Y6MoO12 in R-3, #148 by hybrid DFT (HSE06) => calculated band gap 3.8 eV
LiTiPb2O6 in I4/m, #87 by MACE-MPA-0 (machine-learned potential) => lowest optical phonon at the zone centre (negative if imaginary) -192.8 cm⁻¹
Ir5Ru7 in P3m1, #156 by DFT (PBEsol) => density 16.94 g/cm³, mean distance to the nearest neighbour 2.636 Å, lattice constant a 2.709 Å, lattice constant c 25.73 Å, mean distance from the Ru site to its 12 nearest neighbours 2.675 Å
Ru6Cu2IrCo6 in Cm, -0.8% uniaxial strain along [001] by HISS (remark: not the ground state) => density of states within about 0.4 eV of the Fermi level 0.410 states/eV per atom, spin polarisation near the Fermi level -26.32 %, largest spin moment on one atom 2.417 μB